The recoil ejection of Si from the surface of Si(111), with one CH3 on each top Si atom (kick along the outward normal to the Si atom, which has 4 Si-Si bonds to the surface and lies 3.09 Å below the highest atom, 1.15 nm² cell at 0 K) was studied in r²SCAN molecular dynamics (remark: this method missed its lab check on differences between elements' cohesive energies; it passes close to another atom), where its recoil energy at the ejection threshold equals 16.1 eV and its recoil threshold energy normalised by the frozen-atom removal energy equals 1.74.